Calculations on triclinic AlHI in P1̄ with r2SCAN+SOC yield a VB spin splitting of 0.00 meV, a valence-band spin-splitting coefficient α of 0.00 eV Å, a spin-splitting energy ΔE (CB) of 0.00 meV and a spin-splitting parameter α of the conduction band of 0.00 eV Å.

With r2SCAN, we obtain for recoil-free γ-ray resonance absorption by iridium-193 in tetragonal IrPd₄In₅ in P4/mmm an isomeric shift of iridium referred to Ir metal of -1.44 mm/s.

Calculations on monoclinic Ho₅Ir₂O₁₂ in C2/m with r2SCAN yield a volume of 13 A^3/atom.

With r2SCAN+U, we obtain for monoclinic InVF₄ in C2/c an effective electron mass along c* of 15 mₑ and an electron mass parallel to the b-axis of 23 mₑ.

With r2SCAN, we obtain for LaGe in Cmcm a ρλ along the worst axis of 49.8 ×10⁻¹⁶ Ω m².

Calculations on monoclinic C₁₀H₆Cd₂Cl₄CuN₄O₄ in C2/c with r2SCAN+rVV10 shifted to the HSE06 gap yield an absorption threshold for vertical transitions at α = 1 μm⁻¹ of 3.54 eV, a calculated absorption onset relative to the band gap of 0.26 eV, an absorption threshold for vertical transitions at α = 10 μm⁻¹ of 4.91 eV, an α_dir(589 nm) of 0.00 per μm and an ideal solar conversion efficiency of a 0.5 micron thick PV cell without phonon-assisted absorption of 0.9 %.

Calculations on monoclinic RbCrP₂Se₃S₄ in C2 with HSE06 yield a calculated direct band gap of 2.89 eV.

Calculations on monoclinic Sc₄PTe₂S in P2/m with r2SCAN yield an E_f of -1.7 eV atom⁻¹.

Calculations on triclinic La₄FeGa₃O₁₂ in P1̄ with r2SCAN+U yield a K/μ of 2.03, a longitudinal sound velocity vL of 6.48 km s⁻¹, a transverse speed of sound of 3.53 km s⁻¹, a mean acoustic wave velocity of 3.94 km s⁻¹, a Debye characteristic temperature of 513 K and a minimum phonon thermal conductivity of 1.4 W m⁻¹ K⁻¹.

With r2SCAN, we obtain for Nb4Zn in Fmmm a Re(ε) at 633 nm of -7.8 and an absorptive part ε2 of the complex permittivity for 633 nm light of 22.

With r2SCAN, we obtain for Mg8Au2Ga3 in Cmmm an electronic density of states at the Fermi level N(EF) of 0.33 per eV per atom.

With r2SCAN+rVV10, we obtain for triclinic RbGdCl₄ in P1̄ an E_above_hull of 17 meV per atom, a crystal binding energy relative to isolated atoms of 4.32 eV atom⁻¹ and a crystal density of 3.74 g/cm3.

Calculations on cubic Tl₄PbU₃O₁₂ in Im3̄m with r2SCAN yield a me* of 7.70 mₑ.

With r2SCAN, we obtain for tetragonal NaPb in I4₁/acd a hydrostatic pressure coefficient of the energy gap of -41.4 meV/GPa, a calculated volumetric deformation potential of the energy gap of 0.73 eV, a calculated aV (lowest direct gap) of 1.02 eV and a bulk modulus under hydrostatic loading of 17.7 GPa.

Calculations on monoclinic V₅Zn in C2/m with r2SCAN yield a minimum V–V interatomic distance of 2.55 Å and a minimum vanadium–zinc bond distance d_min of 2.61 Å.

Calculations on CsRhP2S7 in C2 with r2SCAN+rVV10 yield a centroid of the occupied S 3p PDOS (E_VBM = 0) of -2.93 eV.

With r2SCAN, we obtain for monoclinic CaMg₃Zn in P2₁/m a ⟨q_Bader⟩(Ca) of 1.28 e, a ⟨q_Bader⟩(Mg) of 0.65 e and a ⟨q_Bader⟩(Zn) of -3.24 e.

Calculations on monoclinic Tl₂Re₃S₆ in C2/c with r2SCAN yield a K/μ of 2.01, a longitudinal sound velocity vL of 2.99 km s⁻¹, a transverse speed of sound of 1.63 km s⁻¹, a mean acoustic wave velocity of 1.82 km s⁻¹, a Debye characteristic temperature of 193 K and a minimum phonon thermal conductivity of 0.44 W m⁻¹ K⁻¹.

Calculations on tetragonal CuMnWO₆ in P4₂nm with r2SCAN+U yield an E_f of -1.7 eV atom⁻¹.

With r2SCAN+rVV10, we obtain for NaTl2ScCl6 in P21/c a volume of 26 A^3/atom.

Calculations on hexagonal Ta₄AuAlC₂ in P6̄m2 with r2SCAN yield a calculated band gap of 0.0 eV.

With r2SCAN, we obtain for monoclinic La₈PdGa₂ in C2/m a single-crystal elastic constant C44 of 24.6 GPa, a single-crystal elastic constant C55 of 9.9 GPa, a single-crystal elastic constant C66 of 20.7 GPa, a single-crystal elastic constant C15 of 1.4 GPa, a single-crystal elastic constant C25 of -2.7 GPa and a single-crystal elastic constant C35 of -4.7 GPa.

With r2SCAN, we obtain for MgAg2Au3 in Cmmm a ratio of absorption cross-section to particle volume for a small sphere suspended in water at wavelengths of 400 to 700 nm of 28 μm²/μm³ and a ratio of absorption cross-section to particle volume for a small sphere suspended in water at wavelengths of 700 to 1350 nm of 1.6 μm²/μm³.

Calculations on trigonal La₂YAs₃ in P3̄m1 with r2SCAN+rVV10 yield an incompressibility of 75 GPa.

Calculations on tetragonal V₆CN₂ in P4₂/mnm with r2SCAN yield an average atomic basin volume of vanadium from Bader analysis of 11.0 Å^3, an average atomic basin volume of carbon from Bader analysis of 11.2 Å^3 and an average atomic basin volume of nitrogen from Bader analysis of 9.8 Å^3.

With r2SCAN, we obtain for orthorhombic TaRhCu in Ama2 an average interband dielectric loss factor ε″ over the 800–2500 nm band of 29.

Calculations on hexagonal Sr₃AuGa₃Ge₂ in P6̄2m with r2SCAN yield a ratio of absorption cross-section to particle volume for a small sphere suspended in water at wavelengths of 400 to 700 nm of 15 μm²/μm³ and a ratio of absorption cross-section to particle volume for a small sphere suspended in water at wavelengths of 700 to 1350 nm of 3.2 μm²/μm³.

With r2SCAN, we obtain for orthorhombic CaYNi₂Si₄ in Amm2 an occupation n_4d per Y atom of 2.3, an EF-referenced center of mass of the occupied Y 4d partial DOS of -2.92 eV, an occupation n_3d per Ni atom of 8.9, an EF-referenced center of mass of the occupied Ni 3d partial DOS of -2.56 eV, an occupation n_3p per Si atom of 3.1 and an EF-referenced center of mass of the occupied Si 3p partial DOS of -3.56 eV.

Calculations on monoclinic CrTiVTe₄ in Cm with r2SCAN yield a minimum chromium–tellurium bond distance d_min of 2.74 Å, a minimum vanadium–tellurium bond distance d_min of 2.78 Å and a minimum titanium–tellurium bond distance d_min of 2.79 Å.

Calculations on Fe2Sn13 in P-1 with HSE06 yield a calculated band gap of 0.0 eV.

With r2SCAN, we obtain for MnCu6Zn2 in C2/m a single-crystal elastic constant C44 of 83.8 GPa, a single-crystal elastic constant C55 of 44.0 GPa, a single-crystal elastic constant C66 of 87.6 GPa, a single-crystal elastic constant C15 of 27.6 GPa, a single-crystal elastic constant C25 of -0.6 GPa and a single-crystal elastic constant C35 of -26.2 GPa.

With r2SCAN, we obtain for tetragonal Hf₈Bi in I4/mmm an ε2^inter(0.5 eV) of 59, an ε2^inter(0.75 eV) of 47, an ε2^inter(1 eV) of 41, an ε2^inter(1.25 eV) of 38, an ε2^inter(1.5 eV) of 31 and an ε2^inter(2 eV) of 19.